the study of doping limits (r²SCAN+rVV10, against HSE06's band edges) run on C3HB2N2 (P-3m1) finished: VBM-referenced Fermi energy at the hole-doping limit = -1.53 eV